formula; space group; case; functional; surface formation energy [J/m2]
Ag2HgGeTeS3; Cm; (111) surface; r2SCAN; 0.27
Cd4Te3Se; P-43m; (110) surface; r2SCAN+rVV10; 0.38